CsAs3O8 (C2/c, monoclinic) by r2SCAN+rVV10 → crystal density 4.64 g/cm^3, E_compound − E_competing phases -55 meV atom⁻¹, E_coh per atom 4.24 eV atom⁻¹
calcite-type VBO3, neutral Vac_V, under vanadium-rich conditions by r2SCAN+U → defect formation enthalpy ΔHf 7.0 eV
BaCa7Ta12O38 (R3, rhombohedral) by r2SCAN meta-GGA → ΔHf -3.2 eV atom⁻¹
Sn2As2Te5 (P-3m1) by HSE06 hybrid DFT → theoretical smallest valence-to-conduction band separation at the same k-point 0.31 eV, theoretical SOC-corrected band gap 0.00 eV
Li2PbGeS4(1 0 1) (I-42m, tetragonal) by r2SCAN meta-GGA → surface energy σ 0.3 J/m²
Ag2CdSiTeS3 (Cm, monoclinic) by r2SCAN meta-GGA → r2SCAN-calculated ε_inf 6.75
Sc8Ti9RhB36(01-12) (R-3m, rhombohedral) by r2SCAN meta-GGA → surface energy σ 2.8 J/m²
Cu2MgGeSe4 (I-42m) by the study of doping limits (r2SCAN, against HSE06's band edges) → n-type doping limit below the conduction band minimum 0.47 eV, E_pin(p-type) − E_VBM 0.12 eV
Ti6Fe7Al16 (Fm-3m) by r2SCAN meta-GGA → energy cost of the most favourable interchange of two atoms of different species 0.26 eV
Sr3PdAs2 (Pnma) by r2SCAN+rVV10 → cell volume per atom 28 Å³ per atom
Hf5Rh3 (P63/mcm, hexagonal) by r2SCAN meta-GGA → theoretical bandgap energy 0.0 eV
SrZnOSe (P63mc, hexagonal) by r2SCAN+rVV10 → modulus of rigidity 32 GPa, tensile modulus 82 GPa
Na3MoO4 (Pmn21), (110) surface by r2SCAN+U+rVV10 → surface energy σ 0.4 J/m²
BaAl2O(BO3)2 (R32, rhombohedral) by r2SCAN meta-GGA → cell volume per atom 15 Å³ per atom
Y6Bi17IrO36 (P1, triclinic) by r2SCAN meta-GGA → net magnetic moment μ 0.0 μ_B/atom
Ir3Zn(0001) (P63/mmc, hexagonal) by r2SCAN meta-GGA → r²SCAN adsorption energy of H -0.55 eV
Ba3CoO5 (Pnma) by r2SCAN meta-GGA → theoretical bandgap energy 0.8 eV
Mg5CdS6(10-10) (P31m, trigonal) by r2SCAN meta-GGA → surface energy σ 0.6 J/m²
γ-CuMoO4(0 1 -1) by r2SCAN meta-GGA → surface energy σ 0.2 J/m²
Ge2Te3(01-15) (R-3m, rhombohedral) by r2SCAN+rVV10 → surface energy σ 0.3 J/m²
Al2Ge2O7 (C2/c, monoclinic) by G0W0 from r2SCAN, before the exciton → theoretical QP gap Eg (G₀W₀, no e–h interaction) 7.01 eV
GaPSe4(0 0 1) (P-42c, tetragonal) by r2SCAN+rVV10 → E_vac − E_VBM 6.0 eV
CaBiSe2F (P4/nmm, tetragonal) by HSE06+D3 → net magnetic moment μ 0.0 μ_B/atom
Y4Rh9Si5(0001) (R-3m, rhombohedral) by r2SCAN meta-GGA → E_ads of H2O (r2SCAN) -1.06 eV, E_ads of NH3 (r2SCAN) -1.11 eV, E_ads(H2O) − E_ads(NH3) (r2SCAN) 0.058 eV